Simulation summary

hexagonal GaN, manganese–calcium complex (Mn<sub>Ga</sub>–Ca<sub>Ga</sub>), charge 0, spin 3/2, about Cs symmetry, nucleus: Mn with 4 N at 1.77 to 1.93 Å, part of the defect and with the most spin by DFT-HSE06 (remark: transition-metal guests' couplings missed their lab check; the orbital term is left out, and may be large) => isotropic ⁵⁵Mn HFC a<sub>iso</sub> -86.6 MHz, ⁵⁵Mn dipolar HFC constant (A∥ − A<sub>iso</sub>)/2 -42.1 MHz